{"formula": "isolated neutral Cu–Sb atom pair", "case": "lowest-energy electronic solution found, classical scattering integral over the repulsive part of the pair potential, Cu impact on Sb at rest, energy as E_lab", "xc": "scalar-relativistic r2SCAN", "remark": "not checked against measurements", "nuclear stopping cross section at 152 eV [eV Å²]": 298, "nuclear stopping cross section at 457 eV [eV Å²]": 580, "nuclear stopping cross section at 1522 eV [eV Å²]": 1060, "nuclear stopping cross section at 4566 eV [eV Å²]": 1680}